First-principles data

Formula; Symmetry; System; Theory; Remark; Energy of formation [eV]
RbTe; Pbam; neutral Rb self-interstitial (Rb_i), 32-atom host supercell, Te-rich regime; HSE06; doubtful: it includes the strain energy of another functional's geometry; 3.7
Mo2RuNiSi2; R3m; neutral missing Ru atom (V_Ru), 24-atom cell, chemical potentials of the pure elements; HSE06; doubtful: it includes the strain energy of another functional's geometry; 1.9
WMo3Se3Te5; P1; neutral missing Te atom (V_Te) (site 5 of 5), 24-atom cell, chemical potentials of the pure elements; r²SCAN; doubtful: it includes the strain energy of another functional's geometry; 2.6
Ca2Ir2GaSi; P4mm; neutral interstitial H atom (H_i), 24-atom cell, chemical potentials of the pure elements; r²SCAN; -; -0.4
Fe2Co3; I4/mmm; neutral Fe vacancy, 25-atom cell, Fe-rich; SevenNet-0 (machine-learned potential); doubtful: it relaxed to a cell whose proportions differ from the given one's by over 8%; 1.8
Pt5SSe9; P3m1; neutral missing Se atom (V_Se) (site 9 of 9), 60-atom cell, chemical potentials of the pure elements; HSE06+D3(BJ); doubtful: it includes the strain energy of another functional's geometry; 2.6
TiTaMo2; P4/mmm; neutral antisite Mo on the Ta sublattice (Mo_Ta), 32-atom cell, chemical potentials of the pure elements; r²SCAN; -; -0.1
ZrAgZnSn; Pmmm; neutral antisite Zr on the Zn sublattice (Zr_Zn), 32-atom cell, chemical potentials of the pure elements; BEEF-vdW; doubtful: it includes the strain energy of another functional's geometry; 0.5